First-principles data

At the r2SCAN+rVV10 level, IrSn3S (P4/nmm, #129) shows a theoretical Eg of 0.00 eV.
According to HSEsol, Mg7BeGa16Te16Se16 (C2) has a theoretical Eg of 2.27 eV.